Calculated properties

When the complex formed by a Sr monovacancy and an O monovacancy in tetragonal SrTiO<sub>3</sub> (charge +1, spin 1/2, on the O site with 4 Sr and 2 Ti at a mean 2.49 Å, about C1 symmetry, nucleus: Sr with 12 O at 2.64 to 2.96 Å, 2.94 Å from the atom with the most spin) is calculated with PBEsol on HSE06 geometries (remark: this charge is never the stable one; some of the distortion may be the host's own; the isotropic part lacks core polarization), the a<sub>iso</sub>(⁸⁷Sr) is 1.32 MHz and the dipolar hyperfine coupling constant T of ⁸⁷Sr (A∥ = a<sub>iso</sub> + 2T) is 0.05 MHz.
We ran GGA-PBEsol on Al on Si's site in NiSi (Pnma) (remark: not checked against measurements) and found that its relative formation energy of Al (most stable site = 0) under extreme Ni-rich conditions, at which a native defect forms at no energy cost is 0.00 eV, its relative formation energy of Al (most stable site = 0) under extreme Si-rich conditions, at which a native defect forms at no energy cost is 0.46 eV and its ΔE<sub>f</sub> relative to the most stable Al site (midpoint chemical potentials) is 0.00 eV.
When an O atom (bonded to C, and to Si of the surface) of intact adsorbed EtCOOH on bare CoSi2(111), ending in a Si-Co-Si trilayer (coverage 0.91 per nm²) is calculated with r2SCAN ΔSCF on r2SCAN+rVV10 geometries (remark: not checked against measurements; at best metastable, as a reacted form is lower), the core-level O 1s binding-energy shift (relative to O bonded to C in gaseous EtCOOH, after adding the adsorbate-free surface's work function) is 0.38 eV, the initial-state part of the O 1s shift (relative to O bonded to C in gaseous EtCOOH, after adding the adsorbate-free surface's work function) is 3.39 eV and the final-state (screening) part of the O 1s shift (relative to O bonded to C in gaseous EtCOOH, after adding the adsorbate-free surface's work function) is -3.01 eV.
We ran r2SCAN+rVV10//rev-vdW-DF2 on the reaction Al(EtCp)(CH3)2* → Al(CH3)2* + (EtCp)* on Al/Ni-terminated NiAl(110) (remark: the same calculation in rev-vdW-DF2 missed its lab check; no saddle was found on the path) and found that its top of the proposed energy profile, referenced to the adsorbed reactant is 0.00 eV and its E<sub>max</sub>(proposed path) − E(gas-phase reactant) is -1.60 eV.
When Pt incorporated on the Ga sublattice in InGaZnO<sub>4</sub> (P2/m) (no cation disorder, net spin moment per supercell 1 μB in charge state 0 and 0 μB in charge state -1) is calculated with HISS (remark: such values missed their lab check), the vertical excitation energy from the defect level to the CBM, initial charge state -1 is 2.49 eV and the E<sub>em</sub>^vert (h⁺ capture, initial q = -1) is 1.56 eV.
When antipolar orthorhombic (Pbca) Hf0.5Zr0.5O2 with La on 6.25% of the cation sites and compensating vacancies on 1.56% of the O sites (stress-free, one quasi-random Hf15Zr15La2O63 cell) is calculated with r2SCAN+rVV10, the CN_eff(La) is 6.5, the mean interatomic distance from La to its bonded neighbors is 2.388 Å, the CN_eff(Hf) is 6.8, the mean interatomic distance from Hf to its bonded neighbors is 2.134 Å, the CN_eff(Zr) is 6.6 and the mean interatomic distance from Zr to its bonded neighbors is 2.146 Å.
We ran r2SCAN with HSE06 band edges on La incorporated on the Zn sublattice in sphalerite ZnSe (μ<sub>i</sub> = μ<sub>i</sub>(pure element) for every species) (remark: not converged with the cell's size; not checked against measurements) and found that its E<sub>form</sub> (E<sub>F</sub> at midgap) is -1.60 eV and its most stable charge state with the Fermi level at midgap is 1 e.
We ran GGA-PBEsol on Zr incorporated on the B sublattice in cubic BAs (q = +1, with off-site relaxation of the zirconium atom) (remark: from a small supercell, whose images affect the defect strongly) and found that its zirconium–arsenic separation (3 closest As atoms neighbouring Zr or its initial position) is 2.43 Å, its spring constant for stretching between zirconium and each of the 3 closest arsenic atoms adjacent to it or to its initial position is 15.1 eV/Å², its zirconium–boron separation (3 closest B atoms neighbouring Zr or its initial position) is 2.63 Å, its spring constant for stretching between zirconium and each of the 3 closest boron atoms adjacent to it or to its initial position is 2.1 eV/Å², its Zr–As distance (4th nearest As among the neighbors of Zr and of its original site) is 2.90 Å and its Zr–As bond-stretching force constant (4th closest As atom among the neighbours of Zr and of its original site) is 2.4 eV/Å².